Calculated properties

formula & symmetry & method & volume per atom [Å^3/atom] \\
\hline
U$_2$MoOsC$_4$ & Pmn2$_1$ & r2SCAN meta-GGA & 12.5 \\